{"compound": "cubic WCo₄Pt", "space_group": "F4̄3m", "method": "MVS", "density of states within about 0.4 eV of the Fermi level [states/eV per atom]": 1.165, "spin polarisation near the Fermi level [%]": -61.01, "largest spin moment on one atom [μB]": 1.779}
{"compound": "cubic ScNi", "space_group": "Pm3̄m", "method": "HSE06", "density of states within about 0.4 eV of the Fermi level [states/eV per atom]": 0.463}
{"compound": "tetragonal Hf₂Zn", "space_group": "I4/mmm", "method": "PBEsol", "density of states within about 0.4 eV of the Fermi level [states/eV per atom]": 0.736}
{"compound": "LaZnAlGaGe", "space_group": "P4mm", "system": "2 + 2 superlattice", "method": "r²SCAN", "density of states within about 0.4 eV of the Fermi level [states/eV per atom]": 0.414}
{"compound": "monoclinic ZrTiGaC", "space_group": "Pm", "system": "1:1 superlattice", "method": "HSE06", "density of states within about 0.4 eV of the Fermi level [states/eV per atom]": 0.295}
{"compound": "tetragonal ZrNbAl", "space_group": "P4/nmm", "method": "r²SCAN", "density of states within about 0.4 eV of the Fermi level [states/eV per atom]": 0.822}
{"compound": "orthorhombic PdSi", "method": "HSE12", "density of states within about 0.4 eV of the Fermi level [states/eV per atom]": 0.192}
{"compound": "tetragonal YLuLa₆O₂", "space_group": "P4/mmm", "system": "1:1 superlattice", "method": "PBEsol", "density of states within about 0.4 eV of the Fermi level [states/eV per atom]": 0.946}